Simulation summary

| Formula | Case | Functional | Lattice thermal conductivity along the a axis within a single 100 nm grain [W/m·K] | Lattice contribution to the thermal conductivity along b within one grain of size 100 nm [W/m·K] | Intragrain lattice thermal conductivity along c for a grain size of 100 nm [W/m·K] |
|---|---|---|---|---|---|
| HP2-SiS2 | at 600 K | r2SCAN | 1.4 | 1.7 | 1.3 |